Task: estimate the DFT-PBEsol result for trigonal As1 K1 Sn1 (P3m1).
Answer: elastic Debye temperature 202.2 K

Q: What does DFT-PBEsol give for Cd4Zn3S6Se (R3m)?
A: The elastic Debye temperature is 251.9 K.

Q: What does DFT-PBEsol give for hexagonal Ba1 Na1 P1 (P6̄2m)?
A: The elastic Debye temperature is 272.8 K.

Task: estimate the DFT-PBEsol result for orthorhombic Si6 Ta1 Ti1 V1 (Fmm2).
Answer: elastic Debye temperature 600.9 K